Ca2YFe3O8 (calcium yttrium iron oxide) (space group P4/mmm) / GAM / net magnetic moment: 0.99 μB per atom
Mn-Al-Ga compound MnAl2Ga (space group P63/mmc), up-down-up-down spin configuration / LDA / net magnetic moment: 0.00 μB per atom
Co-Ni-Al compound CoNiAl (space group P3m1) / LDA / net magnetic moment: 0.55 μB per atom
NaCl-type ErP, (110) plane strained biaxially by +2.4% / WC (remark: not the ground state; doubtful: the run may have ended in a false, metastable or unconverged electronic or spin state) / net magnetic moment: 1.39 μB per atom
Fe-Pt-Co-Ni compound Fe4Pt6CoNi (space group P4/mmm), at 2 GPa / HSE06 / net magnetic moment: 1.53 μB per atom
V-Co-Ni compound V2CoNi3 (space group P4/mmm) / PBEsol / net magnetic moment: 0.39 μB per atom
MoCrSb4 (molybdenum chromium antimonide) (space group Cm), (001) plane strained biaxially by +2.4% / HSE06 / net magnetic moment: 0.00 μB per atom
ErSnO (space group P4/nmm) / TASK / net magnetic moment: 0.93 μB per atom
Ta-Rh-Co-Zn compound TaRhCoZn (space group F-43m) / WC (remark: doubtful: the smearing may have much effect on the result) / net magnetic moment: 0.08 μB per atom
Ti-Au-Ag compound Ti2AuAg (space group Pmm2) / LDA / net magnetic moment: 0.25 μB per atom
Y2TiNiSi2 (yttrium titanium nickel silicide) (space group P-4m2) / WC / net magnetic moment: 0.09 μB per atom
SrCuO2 (strontium copper oxide) (space group Cmcm), +2% axial strain along [010] at fixed cross-section / PBEsol / net magnetic moment: 0.07 μB per atom